Relaxed structures from a DFT study of Pt at the Σ3 (112)[1-10] symmetric tilt grain boundary in fcc Cu

They can include metastable forms and reference structures, such as a clean host or a free molecule. Learned potentials proposed many of the starting structures, and made any amorphous part.

A slab (Cu231Pt), relaxed in r2SCAN with the first 20 atoms held:
232
Lattice="5.0567 6.1932 0 -5.0567 6.1932 0 0 0 54.39" pbc="T T F"
Cu -2.526 3.67 26.237
Cu 0.003 3.67 26.237
Cu 2.531 3.67 26.237
Cu 0.003 9.863 26.237
Cu -3.79 5.796 26.675
Cu -1.262 5.796 26.675
Cu 1.267 5.796 26.675
Cu 3.795 5.796 26.675
Cu -1.262 1.969 27.656
Cu 1.267 1.969 27.656
Cu -1.262 8.162 27.656
Cu 1.267 8.162 27.656
Cu 0.003 0.103 28.703
Cu -1.262 4.193 28.675
Cu 1.267 4.193 28.675
Cu -2.526 6.297 28.703
Cu 0.003 6.297 28.703
Cu 2.531 6.297 28.703
Cu -1.262 10.386 28.675
Cu 1.267 10.386 28.675
Cu -1.285 3.767 6.469
Cu 1.243 3.767 6.469
Cu -1.285 9.96 6.469
Cu 1.243 9.96 6.469
Cu -2.549 5.794 7.097
Cu -0.021 5.794 7.097
Cu 2.507 5.794 7.097
Cu -0.021 11.987 7.097
Cu -1.286 1.644 7.752
Cu 1.242 1.644 7.752
Cu -1.286 7.837 7.752
Cu 1.242 7.837 7.752
Cu -2.55 3.695 8.552
Cu -0.022 3.696 8.552
Cu 2.507 3.696 8.552
Cu -0.022 9.889 8.552
Cu -3.814 5.796 9.265
Cu -1.286 5.796 9.265
Cu 1.243 5.796 9.265
Cu 3.771 5.796 9.265
Cu -0.021 1.66 9.983
Cu -2.549 7.853 9.983
Cu -0.02 7.853 9.983
Cu 2.508 7.853 9.983
Cu -1.284 3.729 10.722
Cu 1.245 3.729 10.722
Cu -1.284 9.922 10.722
Cu 1.245 9.922 10.722
Cu -2.546 5.793 11.452
Cu -0.018 5.793 11.452
Cu 2.51 5.793 11.452
Cu -0.018 11.986 11.452
Cu -1.282 1.663 12.177
Cu 1.247 1.663 12.177
Cu -1.282 7.856 12.177
Cu 1.247 7.856 12.177
Cu -2.546 3.727 12.911
Cu -0.017 3.727 12.911
Cu 2.511 3.727 12.911
Cu -0.017 9.92 12.911
Cu -3.809 5.792 13.643
Cu -1.281 5.792 13.644
Cu 1.248 5.792 13.643
Cu 3.776 5.792 13.644
Cu -0.015 1.661 14.37
Cu -2.543 7.854 14.37
Cu -0.015 7.854 14.37
Cu 2.513 7.855 14.37
Cu -1.278 3.724 15.101
Cu 1.251 3.724 15.101
Cu -1.278 9.918 15.101
Cu 1.25 9.918 15.101
Cu -2.541 5.787 15.832
Cu -0.013 5.787 15.832
Cu 2.516 5.787 15.832
Cu -0.013 11.981 15.832
Cu -1.276 1.658 16.559
Cu 1.252 1.659 16.559
Cu -1.276 7.852 16.559
Cu 1.252 7.852 16.559
Cu -2.54 3.721 17.295
Cu -0.011 3.721 17.295
Cu 2.517 3.721 17.295
Cu -0.011 9.915 17.295
Cu -3.802 5.783 18.022
Cu -1.274 5.783 18.022
Cu 1.254 5.783 18.022
Cu 3.783 5.783 18.022
Cu -0.008 1.655 18.745
Cu -2.537 7.849 18.745
Cu -0.008 7.849 18.745
Cu 2.52 7.849 18.745
Cu -1.271 3.719 19.494
Cu 1.257 3.719 19.494
Cu -1.271 9.912 19.494
Cu 1.257 9.912 19.494
Cu -2.535 5.78 20.21
Cu -0.007 5.78 20.21
Cu 2.522 5.78 20.21
Cu -0.006 11.973 20.21
Cu -1.27 1.653 20.928
Cu 1.259 1.653 20.928
Cu -1.27 7.846 20.928
Cu 1.259 7.846 20.928
Cu -2.533 3.714 21.701
Cu -0.004 3.715 21.701
Cu 2.524 3.715 21.701
Cu -0.004 9.908 21.701
Cu -3.795 5.772 22.391
Cu -1.267 5.772 22.391
Cu 1.261 5.772 22.391
Cu 3.79 5.772 22.391
Cu -0.002 1.65 23.104
Cu -2.53 7.843 23.104
Cu -0.002 7.844 23.104
Cu 2.527 7.844 23.104
Cu -1.265 3.71 23.93
Cu 1.264 3.71 23.93
Cu -1.265 9.903 23.93
Cu 1.264 9.903 23.93
Cu -2.528 5.762 24.555
Cu 0.001 5.762 24.555
Cu 2.529 5.762 24.555
Cu 0.001 11.955 24.555
Cu -1.263 1.648 25.266
Cu 1.265 1.648 25.266
Cu -1.263 7.841 25.266
Cu 1.265 7.841 25.266
Cu 0.003 2.363 29.82
Cu -2.525 8.557 29.82
Cu 0.003 8.557 29.82
Cu 2.532 8.557 29.82
Cu -3.789 6.605 30.743
Cu -1.261 6.605 30.742
Cu 1.267 6.605 30.743
Cu 3.796 6.605 30.743
Cu -2.524 4.521 31.043
Cu 0.004 4.521 31.043
Cu 2.532 4.521 31.043
Cu 0.004 10.714 31.043
Cu -1.261 2.552 32.007
Cu 1.267 2.551 32.007
Cu -1.261 8.745 32.007
Cu 1.267 8.745 32.007
Cu 0.002 0.496 32.821
Cu -2.526 6.689 32.821
Cu 0.002 6.689 32.821
Cu 2.53 6.689 32.821
Cu -1.264 4.626 33.361
Cu 1.264 4.625 33.36
Cu -1.264 10.819 33.36
Cu 1.264 10.819 33.36
Cu 0 2.588 34.196
Cu -2.529 8.781 34.196
Cu 0 8.781 34.195
Cu 2.528 8.781 34.195
Cu -3.794 6.71 34.952
Cu -1.265 6.71 34.952
Cu 1.263 6.71 34.952
Cu 3.791 6.71 34.952
Cu -2.531 4.649 35.605
Cu -0.003 4.649 35.605
Cu 2.525 4.649 35.605
Cu -0.003 10.842 35.605
Cu -1.268 2.594 36.383
Cu 1.26 2.594 36.382
Cu -1.268 8.787 36.383
Cu 1.26 8.787 36.383
Cu -0.005 0.527 37.118
Cu -2.534 6.72 37.119
Cu -0.005 6.719 37.119
Cu 2.523 6.719 37.119
Cu -3.799 4.659 37.818
Cu -1.271 4.659 37.818
Cu 1.257 4.659 37.818
Cu 3.786 4.659 37.818
Cu -0.007 2.598 38.569
Cu -2.535 8.791 38.569
Cu -0.007 8.791 38.568
Cu 2.521 8.791 38.569
Cu -3.802 6.726 39.301
Cu -1.273 6.727 39.301
Cu 1.257 6.727 39.301
Cu 3.784 6.726 39.301
Cu -2.539 4.664 40.018
Cu -0.01 4.664 40.018
Cu 2.519 4.664 40.017
Cu -0.01 10.858 40.017
Cu -1.275 2.602 40.756
Cu 1.254 2.602 40.756
Cu -1.275 8.797 40.756
Cu 1.253 8.796 40.756
Cu -0.012 0.536 41.489
Cu -2.54 6.731 41.485
Cu -0.011 6.731 41.485
Cu 2.517 6.73 41.488
Cu -3.806 4.668 42.215
Cu -1.276 4.668 42.213
Cu 1.254 4.668 42.215
Cu 3.781 4.67 42.217
Cu -0.012 2.605 42.944
Cu -2.541 8.8 42.947
Cu -0.013 8.8 42.947
Cu 2.515 8.798 42.944
Cu -3.806 6.735 43.676
Cu -1.278 6.737 43.669
Cu 1.249 6.735 43.676
Cu 3.778 6.737 43.68
Cu -2.544 4.665 44.407
Cu -0.014 4.665 44.407
Cu 2.513 4.668 44.412
Cu -0.015 10.862 44.412
Cu -1.28 2.611 45.129
Cu 1.252 2.612 45.135
Cu -1.279 8.809 45.132
Cu 1.246 8.805 45.135
Cu -2.556 6.703 45.83
Cu -0.002 6.704 45.831
Cu -0.012 0.509 45.852
Cu 2.511 6.703 45.852
Cu -1.279 4.626 46.632
Cu 1.258 4.648 46.644
Cu 3.778 4.65 46.641
Cu 1.241 10.841 46.644
Cu -0.016 2.601 47.298
Cu -2.555 8.811 47.318
Cu -0.002 8.811 47.318
Cu 2.515 8.794 47.298
Cu 3.778 6.767 47.935
Pt -1.278 6.74 48.019
Cu -3.833 6.765 47.965
Cu 1.276 6.766 47.965
